Pt3Pd2La [Cmmm] by PBE (remark: doubtful: it includes the strain energy of another functional's geometry) → energy relative to the composition-weighted average of LaPd5 and LaPt5 in their P6/mmm forms 8.648 meV/atom